Simulation summary

When N substituting for O in MgZnO2 (space group R-3m) (1 in 14) is calculated with LAK, the total magnetic moment per cell is 1 Bohr magnetons and the maximum site-projected spin moment is 0.445 Bohr magnetons. When a neutral Ti vacancy in TiO2-II (space group Pbcn) (24-atom cell) is calculated with DFT (r2SCAN), the total magnetic moment per cell is 4 Bohr magnetons and the maximum site-projected spin moment is 0.717 Bohr magnetons. When a nitrogen-for-oxygen substitution (N_O) (next to 2 Sn) in tetragonal Ba₂ZrSnO₆ (space group P4/mmm, no. 123) (x_N = 16.7%) is calculated with hybrid DFT (HSE06), the total magnetic moment per cell is 1 Bohr magnetons and the maximum site-projected spin moment is 0.642 Bohr magnetons. We ran TPSS on a neutral native tantalum interstitial (Taᵢ) in perovskite potassium tantalate (calculated in a cell of 40 atoms) (remark: doubtful: the moment doesn't fit the electron count, so bands are partly filled on this k-mesh) and found that its total magnetic moment per cell is 1.962 Bohr magnetons and its maximum site-projected spin moment is 1.084 Bohr magnetons. When a zirconium-for-bismuth substitution (Zr_Bi) in monoclinic Na₃BiO₄ (space group P2/c, no. 13) (1 of 4 replaced) is calculated with DFT (PBEsol), the total magnetic moment per cell is 0.999 Bohr magnetons and the maximum site-projected spin moment is 0.195 Bohr magnetons. We ran hybrid DFT (HSE06) on a neutral native silicon interstitial (Siᵢ) in orthorhombic Ge₂Si₅ (space group Imm2, no. 44) (calculated in a cell of 28 atoms) (remark: doubtful) and found that its total magnetic moment per cell is 0.499 Bohr magnetons and its maximum site-projected spin moment is 0.067 Bohr magnetons. We ran DFT (PBEsol) on an iron-for-zirconium substitution (Fe_Zr) in cubic barium zirconate (space group Pm3̄m, no. 221) (x_Fe = 14.3%) and found that its total magnetic moment per cell is 4 Bohr magnetons and its maximum site-projected spin moment is 3.442 Bohr magnetons. We ran DFT (r2SCAN) on an iron-for-gallium substitution (Fe_Ga) in β-gallium nitride (1 of 16 replaced) and found that its total magnetic moment per cell is 5 Bohr magnetons and its maximum site-projected spin moment is 3.595 Bohr magnetons. We ran DFT (PBE) on a sulfur-for-chlorine substitution (S_Cl) in cubic Rb₂MoAgCl₆ (space group Fm3̄m, no. 225) (1 of 18 replaced) and found that its total magnetic moment per cell is 8 Bohr magnetons and its maximum site-projected spin moment is 2.857 Bohr magnetons. When a neutral As vacancy (site 3 of 3) in InGaPAs (space group P1) (24-atom cell) is calculated with DFT (PBEsol) (remark: doubtful), the total magnetic moment per cell is 0.186 Bohr magnetons and the maximum site-projected spin moment is 0.029 Bohr magnetons. We ran DFT (PBEsol) on a lithium-for-zinc substitution (Li_Zn) in orthorhombic ZnGaAlO₄ (space group Imma, no. 74) (1 of 4 replaced) and found that its total magnetic moment per cell is 0.981 Bohr magnetons and its maximum site-projected spin moment is 0.102 Bohr magnetons. When an indium-for-silicon substitution (In_Si) in willemite-II silicon nitride (1 of 12 replaced) is calculated with DFT-LDA, the total magnetic moment per cell is 0.979 Bohr magnetons and the maximum site-projected spin moment is 0.041 Bohr magnetons. When a bismuth-for-lead substitution (Bi_Pb) (4-fold site) in monoclinic Pb₃ZrTi₂O₉ (space group Pm, no. 6) (1 of 6 replaced) is calculated with DFT (PBEsol) (remark: doubtful: the moment doesn't fit the electron count, so bands are partly filled on this k-mesh), the total magnetic moment per cell is 0.776 Bohr magnetons and the maximum site-projected spin moment is 0.175 Bohr magnetons. When a germanium-for-arsenic substitution (Ge_As) in zircon-type lutetium arsenate (1 of 8 replaced) is calculated with DFT (PBEsol), the total magnetic moment per cell is 1 Bohr magnetons and the maximum site-projected spin moment is 0.128 Bohr magnetons. We ran DFT-LDA on a carbon-for-nitrogen substitution (C_N) (site 4 of 6) in trigonal Y₃ScIn₄Al₄N₁₂ (space group P3m1, no. 156) (1 of 12 replaced) (remark: doubtful) and found that its total magnetic moment per cell is 0.455 Bohr magnetons and its maximum site-projected spin moment is 0.104 Bohr magnetons. When Ge substituting for Sb in Al3As2Sb (space group P3m1) (1 in 4) is calculated with DFT (PBEsol) (remark: doubtful), the total magnetic moment per cell is 0.499 Bohr magnetons and the maximum site-projected spin moment is 0.070 Bohr magnetons.